First-principles data

crystal; system; functional; remark; reaction energy at infinite separation of the adsorbed species [eV]
the reaction Zn(C2H5)* + H* → Zn* + C2H6* on Ru(0001) precovered with 11.8 O per nm²; 1.02 nm² cell; r²SCAN+rVV10//rev-vdW-DF2; this method puts whole depositions too far uphill; 0.40
the reaction CO2* → CO* + O* on Mo(110) precovered with 10.7 CO per nm²; 1.12 nm² cell; r²SCAN+rVV10//rev-vdW-DF2; not checked against measurements; -1.36